{"formula": "amorphous InGaZnO₄", "case": "O atom (bonded to 2 In and 2 Zn; 3.16 Å from the defect) at an O vacancy holding one H (charge +1; as H on metal; the missing O was bonded to 1 In, 1 Ga and 1 Zn; nearest metals Zn at 2.0 Å, Ga at 2.0 Å, In at 2.5 Å, Ga at 2.7 Å and Ga at 3.1 Å)", "xc": "r2SCAN", "remark": "such values missed their lab check; a learned potential made the glass; the sign means little, as η is near 1", "quadrupole coupling C_Q of ¹⁷O [MHz]": 1.51, "field-gradient asymmetry η": 0.92}